Calculated properties

According to DFT (r2SCAN), cesium potassium hydride (Cs3KH4) [Cmmm, no. 65] has a me* of 0.50 m₀.
According to DFT (LDA), CsLiAgCl2I [P21, no. 4] has a me* of 0.38 m₀.
According to DFT (PBEsol), sodium tantalum niobium oxide (Na2TaNbO6) [Imm2, no. 44] has a me* of 0.44 m₀.
At the hybrid DFT (HSE06) level, CaGeIn4O8 [R3m] shows a me* of 1.16 m₀.
At the DFT (r2SCAN) level, NaCuHgSiSSe3 [P1] shows a me* of 0.15 m₀.
According to DFT (r2SCAN), intermetallic MgZrIrIn [F-43m, no. 216] has a me* of 1.06 m₀.
At the DFT (r2SCAN) level, MgHfSe3 [R-3] shows a me* of 0.93 m₀.
At the HSEsol+SOC level, Sr4CaO5 [I4/m] (remark: doubtful) shows a me* of 0.51 m₀.
At the DFT (PBEsol) level, In6P5Sb [C222, no. 21] (remark: doubtful: the gap is so narrow that the bands may be inverted) shows a me* of 0.02 m₀.
According to vdW-DF3-opt2, LaIBr2 [Cmc21, no. 36] has a me* of 1.50 m₀.
At the DFT (PBEsol) level, CsCuCdTe2 [Cmme] (remark: doubtful) shows a me* of 0.39 m₀.
According to MGGAC, B4Se4Cl3F [Amm2, no. 38] has a me* of 0.75 m₀.
According to DFT (PBEsol), radium tin chloride (RaSnCl6) [R-3, no. 148] has a me* of 0.60 m₀.
At the DFT (r2SCAN) level, Rb3Ag2AuCl6 [C2/m] shows a me* of 0.67 m₀.
At the rSCAN level, KBO2 [I-42d] shows a me* of 0.49 m₀.
According to DFT (LDA), In6TeS5 [Cm, no. 8] has a me* of 0.11 m₀.
According to DFT (r2SCAN), strontium thioindate (SrIn2S4) [I422, no. 97] has a me* of 0.30 m₀.
According to DFT (PBEsol), strontium monoaluminate (SrAl2O4) [Ama2, no. 40] has a me* of 0.43 m₀.
According to DFT (PBEsol), AlNbO4 [I-4m2] (remark: doubtful) has a me* of 0.53 m₀.
According to hybrid DFT (HSE06), KGaPH [P3m1, no. 156] has a me* of 0.17 m₀.
At the DFT (r2SCAN) level, CsRbNa2Cd2O4 [Cm, no. 8] shows a me* of 0.32 m₀.
According to DFT (r2SCAN), Ba4Se3Te [I4/mmm] (remark: doubtful) has a me* of 0.41 m₀.
At the HLE16 level, Sr5Se4Te [Immm, no. 71] (remark: doubtful) shows a me* of 0.51 m₀.
According to DFT (LDA), half-Heusler HfRhAs (remark: doubtful: the gap is so narrow that the bands may be inverted) has a me* of 0.10 m₀.
According to DFT (r2SCAN), lead tin zinc telluride (PbSnZn2Te4) [I-4, no. 82] has a me* of 0.44 m₀.
According to DFT (LDA), KNa4Br5 [R-3m] has a me* of 0.30 m₀.
According to DFT (r2SCAN), InSbO3 [R3m, no. 160] has a me* of 0.47 m₀.
According to DFT (PBEsol), gallium scandium nitride (Ga5Sc3N8) [P3m1, no. 156] has a me* of 0.24 m₀.
According to DFT (r2SCAN), sodium zinc antimonide (NaZnSb) [P63/mmc, no. 194] has a me* of 0.09 m₀.
At the hybrid DFT (HSE06) level, intermetallic RbNaAuBi [Ama2, no. 40] (remark: doubtful) shows a me* of 0.33 m₀.
According to r²SCAN+SOC, HfSiGe2O8 [Cmmm, no. 65] has a me* of 0.36 m₀.
At the DFT (r2SCAN) level, Ca2PtO4 [Cmmm] shows a me* of 1.25 m₀.